DFT results

crystal & space group & system & functional & remark & result \\
\hline
Mg3BN3 & P4/mmm & -3% biaxial strain in the (001) plane & PET-MAD-S 1.6 (machine-learned potential) & - & energy relative to the unstrained cell 18.95 meV/atom; mean in-plane stress, positive in tension -10.10 GPa \\
Co2GaGe & #225 & +4.5% equibiaxial strain in (001), other strain components zero & r2SCAN & - & lowest optical phonon at the zone centre (negative if imaginary) 133.4 cm⁻¹ \\
Y6C3SeS2 & #12 & - & rev-vdW-DF2 & doubtful: it includes the strain energy of another functional's geometry & formation energy -1.41 eV per atom \\
InB4N5 & #119 & - & PBEsol & - & volume 7.3 Å³ per atom \\
Cs3La2ScS6 & #8 & - & PBEsol & - & transverse speed of sound in a polycrystal 2.194 km/s; elastic Debye temperature 236.2 K \\
CaZrZnGa & F-43m & - & PBEsol & - & bulk modulus 74 GPa \\
Sc2H2FBr3 & #156 & - & HSE06+D3 & - & lowest optical phonon at the zone centre (negative if imaginary) 14.77 cm⁻¹ \\
GeIn4STe6 & P-3m1 & on the lattice of GeSc4STe6 & r2SCAN+rVV10 & - & lowest optical phonon at the zone centre (negative if imaginary) -109.9 cm⁻¹ \\
BaCaZn2Sn2 & #164 & - & HSE06 & - & density of states within about 0.2 eV of the Fermi level 0.104 states/eV per atom; shear modulus (Hill average) 31.35 GPa; Young's modulus (Hill average) 74.39 GPa; elastic constant C11 108.8 GPa; elastic constant C12 24.18 GPa; elastic constant C13 21.55 GPa \\
InGa5Al2P8 & R3m & on the lattice of InGa5Al2As8 & HLE16 & - & calculated smallest direct gap 1.113 eV \\
CoPdNi4 & #156 & uniaxial [11-20] strain of +2.4% & r2SCAN & - & net magnetic moment 0.86 μB per atom \\
Mg2HgCd3S3Te3 & P31m & - & vdW-DF-C09 & - & calculated band gap 0.32 eV \\
NaScIn2Cl6 & #146 & - & PBEsol & - & static dielectric constant 18.0 \\
C15 ZrCo2 & #227 & uniaxial [001] strain of -0.8% & HISS & - & density of states within about 0.2 eV of the Fermi level 0.635 states/eV per atom \\
Na2HgSnCl6 & #146 & - & vdW-DF2 & - & calculated smallest direct gap 1.888 eV \\
MgMn2Se2Te & #44 & at the lattice parameters of MgZn2Se2Te & r2SCAN+rVV10 & - & net magnetic moment 1.67 μB per atom \\
Ti2MoC2Si & #186 & - & WC & doubtful: it includes the strain energy of another functional's geometry & formation energy -0.74 eV per atom \\
Al3BN4 & #215 & biaxially strained by +0.5% in the (110) plane & PBEsol & - & calculated smallest direct gap 3.184 eV \\
CsNaZn2Sb2 & #164 & - & PBEsol & - & volume 29.7 Å³ per atom \\
AgTaCl6 & #148 & biaxially strained by +1.5% in the (0001) plane & HSE06 & - & lattice constant a 6.600 Å; lattice constant c 17.44 Å; density 3.796 g/cm³; mean distance to the nearest neighbour 2.411 Å; shortest distance from Cl to its first shell of neighbours 2.355 Å; longest distance from Cl to its first shell of neighbours 2.355 Å \\
RbK3Cu4O4 & #44 & - & PBEsol & - & shear modulus (Hill average) 7.44 GPa; Young's modulus (Hill average) 20.50 GPa; highest zone-centre vibration of the computed cell 624.7 cm⁻¹; energy of mixing from KCuO and RbCuO in the Cmcm structure 3.991 meV/atom; Poisson's ratio (Hill average) 0.377; longitudinal speed of sound in a polycrystal 3.367 km/s \\
Ca3SiO & #74 & uniaxial [010] strain of -1.2% & r2SCAN & - & lowest optical phonon at the zone centre (negative if imaginary) 14.86 cm⁻¹ \\
Sn7S2Se2Te3 & C2/m & on the lattice of Pb7S2Se2Te3 & PBEsol & without LO-TO splitting & highest zone-center phonon frequency 161 cm⁻¹ \\
Au3Ag2 & #139 & - & HSE06 & - & lowest optical phonon at the zone centre (negative if imaginary) 45.16 cm⁻¹ \\